Compound & System & Method & Remark & Result \\
\hline
clean amorphous Al$_{2}$O$_{3}$ surface & surface O atom (bonded to 2 Al, and to W of the adsorbate; 0.1 Å above the adsorbate-free surface's top heavy atom) beside reacted WF6 (split into F5W (on Al and O) and F (on Al)), surface concentration Γ = 0.90 nm⁻² & HSE06 ΔSCF on r²SCAN+rVV10 geometries & its lab check passed, but had no case like this; one small patch, and a learned potential made the glass; other products may be lower & O 1s BE (vs. E$_{vac}$ of the adsorbate-free surface, one-point calibration to experiment) 537.73 eV; O 1s BE shift from the substrate signal 0.90 eV \\
clean monoclinic HfO$_{2}$(001) slab & surface O atom (bonded to 2 Hf, and to B of the adsorbate; level with the adsorbate-free surface's top heavy atom) beside intact adsorbed BF3, surface concentration Γ = 0.95 nm⁻² & r²SCAN ΔSCF on r²SCAN+rVV10 geometries & its lab check passed, but had no case like this; the surface is metastable, as it has a lower form; partly dissociated, with a bond stretched by over 18%; at best metastable, as a reacted form is lower; a bond of the surface opens & O 1s BE (vs. E$_{vac}$ of the adsorbate-free surface, one-point calibration to experiment) 537.11 eV; O 1s BE shift from the substrate signal 1.06 eV; initial-state term of ΔE$_{B}$(O 1s) relative to the substrate line 0.10 eV; relaxation contribution to the O 1s chemical shift with respect to the substrate peak 0.96 eV \\
β-Ga$_{2}$O$_{3}$ (010) surface without adsorbates & surface O atom (bonded to Ga, and to Mo of the adsorbate; 0.2 Å above the adsorbate-free surface's top heavy atom) beside intact adsorbed MoO2Cl2, surface concentration Γ = 0.73 nm⁻² & r²SCAN ΔSCF on r²SCAN+rVV10 geometries & its lab check passed, but had no case like this; the surface is metastable, as it has a lower form; at best metastable, as a reacted form is lower & O 1s BE (vs. E$_{vac}$ of the adsorbate-free surface, one-point calibration to experiment) 537.18 eV; O 1s BE shift from the substrate signal 0.84 eV; initial-state term of ΔE$_{B}$(O 1s) relative to the substrate line 1.26 eV; relaxation contribution to the O 1s chemical shift with respect to the substrate peak -0.42 eV \\
pristine GaN(10$\bar{1}$0) & O atom (in C6O5W; bonded to C; 5.2 Å above the adsorbate-free surface's top heavy atom) of reacted W(CO)6 (split into C6O5W (on Ga and N) and O (on Ga)), surface concentration Γ = 1.01 nm⁻² & r²SCAN ΔSCF on r²SCAN+rVV10 geometries & its lab check passed, but had no case like this; other products may be lower; less sure, as electrons probably drifted into a level that the hole pulls down & O 1s BE (vs. E$_{vac}$ of the adsorbate-free surface, one-point calibration to experiment) 538.74 eV \\
hydroxylated wurtzite ZnO(0001), with 5.6 bridging OH per nm² & surface O atom (bonded to H and Zn, and to Al of the adsorbate; 0.7 Å above the adsorbate-free surface's top heavy atom) beside reacted AlEt3 (split into C4H10Al (on O) and C2H5 (on Zn)), coverage 0.92 per nm² & HSE06 ΔSCF on r²SCAN+rVV10 geometries & its lab check passed, but had no case like this; the slab has an unscreened polarization field; the slab's own field lowers the top's lines by roughly 0.2 eV against the substrate's; other products may be lower & O 1s BE (vs. E$_{vac}$ of the adsorbate-free surface, one-point calibration to experiment) 535.30 eV; O 1s BE shift from the substrate signal 2.18 eV \\
amorphous InGaZnO$_{4}$ surface at a coverage of 6.9 OH per nm² & surface O atom (bonded to H, and to Hf of the adsorbate; accepting an H bond from O, donating an H bond to O; 1.5 Å below the adsorbate-free surface's top heavy atom) beside the adsorbed product of the step O-H* + O-Hf(NMe2)3* → (O)2Hf(NMe2)2* + HNMe2 (earlier: Hf(NMe2)4 binds at O-H and loses NMe2 as HNMe2), surface concentration Γ = 0.86 nm⁻² & PBEsol ΔSCF on r²SCAN+rVV10 geometries & its lab check passed, but had no case like this; one small patch, and a learned potential made the glass; the surface is metastable, as it has a lower form; the product may have lower forms & O 1s BE (vs. E$_{vac}$ of the adsorbate-free surface, one-point calibration to experiment) 535.18 eV; O 1s BE shift from the substrate signal 0.54 eV \\
Si(100)-(2×1), with one NH2 and one H on each dimer, and every NH2 on the same side of the row & O atom (in O2Ru; bonded to Ru, and to 2 Si of the surface) of reacted RuO4 (split into ORu (on Si) and 3 × O (on Si)), coverage 0.85 per nm² & r²SCAN ΔSCF on r²SCAN+rVV10 geometries & its lab check passed, but had no case like this; other products may be lower & O 1s BE (vs. E$_{vac}$ of the adsorbate-free surface, one-point calibration to experiment) 535.70 eV \\
hydroxylated anatase TiO2(001), with 4.7 terminal OH per nm² & O atom (bonded to C and Hf) of intact adsorbed Hf(OMe)4, coverage 0.78 per nm² & r²SCAN ΔSCF on r²SCAN+rVV10 geometries & its lab check passed, but had no case like this; the real surface's full reconstruction is left out & O 1s BE (vs. E$_{vac}$ of the adsorbate-free surface, one-point calibration to experiment) 536.96 eV; O 1s BE shift from the substrate signal 1.31 eV; initial-state term of ΔE$_{B}$(O 1s) relative to the substrate line -0.14 eV; relaxation contribution to the O 1s chemical shift with respect to the substrate peak 1.45 eV \\
silanol-terminated SiO$_{2}$ (α-cristobalite, (101) face) with 4.9 single ≡Si–OH sites per nm² & surface O atom (bonded to Si, and to V of the adsorbate; 0.4 Å below the adsorbate-free surface's top heavy atom) beside the adsorbed product of the step O-H* + VCl4 → O-VCl3* + HCl, surface concentration Γ = 0.61 nm⁻² & r²SCAN ΔSCF on r²SCAN+rVV10 geometries & its lab check passed, but had no case like this; the product may have lower forms & O 1s BE (vs. E$_{vac}$ of the adsorbate-free surface, one-point calibration to experiment) 537.54 eV; O 1s BE shift from the substrate signal -0.43 eV; initial-state term of ΔE$_{B}$(O 1s) relative to the substrate line 0.71 eV; relaxation contribution to the O 1s chemical shift with respect to the substrate peak -1.14 eV \\
OH-terminated m-ZrO$_{2}$($\bar{1}$11) (4.5 bridging OH nm⁻²) & surface O atom (bonded to H and Zr, and to Zr of the adsorbate; 0.4 Å above the adsorbate-free surface's top heavy atom) beside the adsorbed product of the step O-H* + ZrBr4 → O-ZrBr3* + HBr, surface concentration Γ = 0.75 nm⁻² & PBEsol ΔSCF on r²SCAN+rVV10 geometries & its lab check passed, but had no case like this; the product may have lower forms & O 1s BE (vs. E$_{vac}$ of the adsorbate-free surface, one-point calibration to experiment) 536.34 eV; O 1s BE shift from the substrate signal 1.51 eV \\
bare hexagonal La$_{2}$O$_{3}$(0001) surface & surface O atom (bonded to 3 La, and to C of the adsorbate; 0.5 Å above the adsorbate-free surface's top heavy atom) beside intact adsorbed acetic acid, surface concentration Γ = 0.83 nm⁻² & r²SCAN ΔSCF on r²SCAN+rVV10 geometries & its lab check passed, but had no case like this; at best metastable, as a reacted form is lower; a little less sure, as it converged slowly & O 1s BE (vs. E$_{vac}$ of the adsorbate-free surface, one-point calibration to experiment) 535.22 eV \\
Mo(110)/monoclinic HfO$_{2}$(010)/Mo(110) with an excess of 5.6 O atoms nm⁻² & O atom (bonded to 2 Hf at 2.02 to 2.06 Å and 1 Mg at 2.06 Å; bonded to the added Mg; 4.5 Å into the monoclinic HfO2(010) from the electrode's outer plane) at Mg on Hf's site (3.2 Å into the monoclinic HfO2(010) from the electrode's outer plane) in a stack & LAK ΔSCF on r²SCAN geometries & atoms' shifts narrowly missed their lab check; one small model of the interface; the oxide's binding energies are probably too high & O 1s BE (vs. E$_{F}$, calibrated to one measured line) 530.27 eV \\